Simulation summary

transition-state theory on optB88-vdW//r2SCAN+rVV10 (no better than guessing on published processes) predicts that the initial uptake of bis(cyclopentadienyl)ruthenium after the inhibitor aniline (100 Pa; a layer with a one-molecule gap in each cell wherever it stays) on uncovered TiN(100) vs. amorphous Si$_3$N$_4$ functionalized with NH$_2$ at 4.3/nm² and NH at 4.3/nm² (precursor at 10 Pa) (remark: r2SCAN+rVV10 missed its lab check on sticking probabilities; first steps on ideal surfaces, not a film's selectivity; one patch of a glass that a learned potential made; the limits are for a further step that takes 1 s or no time; the slab has a lower form; this approach missed its lab check on selectivity; uptake on TiN(100) is rough) has a lower limit of log10 of the uptake rate on TiN(100) over that on Si$_3$N$_4$ at 250 °C of 17.4 and a log10 of the TiN(100)/Si$_3$N$_4$ uptake rate ratio, upper limit, at 250 °C of 18.5.